Simulation summary

The (11-20) surface of MgLaNi2P2 (P-3m1) (5.9 Å film) was studied in PBEsol+DMFT, where its largest local d moment surviving at long times in the paramagnet equals 0.090 μB, its largest instantaneous d-electron local moment equals 0.972 μB and its quasiparticle mass enhancement factor m*/mb equals 1.235.
Fe incorporated on the Pt sublattice (FePt) in ZrPtIn5 (P4/mmm) (1-in-4 replacement) was studied in PBEsol+DMFT, where its largest local d moment surviving at long times in the paramagnet equals 0.664 μB and its largest instantaneous d-electron local moment equals 1.898 μB.